Calculated properties

| Compound | Space group | Case | Method | Remark | Result |
|---|---|---|---|---|---|
| tetragonal Ga5As4Sb(1 0 0) surface | I-4 | 13.6 Å thin film | sX-LDA | - | electron affinity 3.78 eV |
| tetragonal ZnNiRhTa(1 0 0) surface | I-4m2 | 7.7 Å thin film | r2SCAN+rVV10 | - | workfunction 4.71 eV |
| rhombohedral Zr3HfO | R-3m | S substituting for O, on 1 of 7 sublattice sites | HSE06 hybrid DFT | - | DOS within ~0.4 eV of E_F 0.540 states/eV per atom |
| high-pressure clinoenstatite (MgSiO3) | C2/c | H substituting for O (4-fold site), on 1 of 24 sublattice sites | TM | - | total magnetic moment per cell 1 μ_B; maximum spin magnetic moment on a single atom 0.251 μ_B |
| tetragonal Ag3IrY4(1 1 0) surface | P4/mmm | 12.4 Å thin film | r2SCAN+rVV10 | - | surface energy σ 1.24 J m-2 |
| monoclinic FeCuI4 | C2 | - | DD-PBE0 | - | calculated maximum gap around the Fermi energy 1.294 eV; calculated ε(lowest unoccupied) − ε(highest occupied) 1.294 eV; maximum spin magnetic moment on a single atom 3.612 μ_B |
| Mo3Rh5 | Amm2 | W substituting for Mo (site 3 of 3), 1 in 12 | DFT (PBEsol) | - | substitution energy E_sub 0.01 eV |
| LaYBi2 | R-3m | Si substituting for Bi, 1 in 14 | DFT-LDA | - | DOS within ~0.4 eV of E_F 0.282 states/eV per atom |
| tetragonal Zn5TiHf4 | P4/mmm | - | PET-OMAD-S (machine-learned potential) | - | bulk elastic modulus 119 GPa |
| cubic ZnCuHfMg(1 1 0) surface | F-43m | 6.7 Å thin film | MACE-MPA-0 (machine-learned potential) | - | surface energy σ 1.23 J m-2 |
| cubic MgLiN(1 1 0) surface | F-43m | 7.0 Å thin film | r2SCAN meta-GGA | - | ionization potential 4.00 eV |
| cubic SnCuRhTi | F-43m | neutral Ti antisite on the Cu site, 32 atoms/cell | TPSSh | doubtful: the moment doesn't fit the electron count, so bands are partly filled on this k-mesh | calculated ε(lowest unoccupied) − ε(highest occupied) 0.000 eV; total magnetic moment per cell 2.25 μ_B; maximum spin magnetic moment on a single atom 1.110 μ_B |